Computed values

revPBE run on hcp Pd (P63/mmc, #194), (10-10)-oriented surface, slab thickness = 14.4 Å finished: surface energy = 1.2 J/m2; vs observed: Pd (fcc, Fm-3m): mean surface energy = 2.1 J/m²
r²SCAN run on Si finished: longitudinal speed of sound in a polycrystal = 9.015 km/s, transverse speed of sound in a polycrystal = 5.439 km/s, elastic Debye temperature = 657.1 K; vs observed: longitudinal speed of sound = 8.97 km/s, transverse speed of sound = 5845 m/s (diamond, 298 K), Debye temperature = 649 K (0 K, from elastic constants)
HSE06@PBE run on tetragonal LaGe2TaO8 (I-4m2, #119) finished: calculated band gap = 4.8 eV
PET-MAD-S 1.6+D3(BJ) (machine-learned potential) run on CsRbSb4S8 (P1) (remark: doubtful: it relaxed to a cell whose proportions differ from the given one's by over 8%) finished: volume = 28 Å³/atom
LDA run on CdZnTe2 (P3m1), (11-20) surface, 6.6 Å film (remark: doubtful: it includes the strain energy of another functional's geometry) finished: surface energy = 0.4 J/m2
PBE run on monoclinic Na2PS3 (C2/m, #12), (110)-oriented surface, slab thickness = 5.6 Å finished: electron affinity = 2.0 eV
PBEsol run on Ni2MnIn (Fm-3m), (110) surface, 8.4 Å film finished: net magnetic moment = 1.1 μB/atom
r2SCAN+D3(BJ) run on trigonal TaMoS3Se (P3m1, #156), As_S (site 2 of 3), with 16.7% arsenic finished: lattice constant a = 3.296 Å, lattice constant c = 12.40 Å, mean distance from the doped site to its 3 nearest neighbours = 2.523 Å, change in volume per atom = 0.887 %
PBE run on trigonal GaAlNAs (P3m1, #156), V_Al⁰, 36-site supercell, all Δμ = 0 relative to the elemental phases finished: formation energy = 0.4 eV
HSE06 run on TaTiSi2, (010) slab, slab thickness of about 10 Å, indexed in the ordered cell, Ta atoms nearest the surface replaced with Nb finished: work function = 4.0 eV
RPBE run on HfTi3N4 (Cmmm) finished: density of states within about 0.4 eV of the Fermi level = 0.416 states/eV per atom
PBEsol run on orthorhombic Ni2GeSi (Pmn21, #31) finished: lattice constant a = 3.393 Å, lattice constant b = 5.234 Å, lattice constant c = 5.614 Å, density = 7.265 g/cm³, mean distance to the nearest neighbour = 2.295 Å, shortest distance between two atoms = 2.256 Å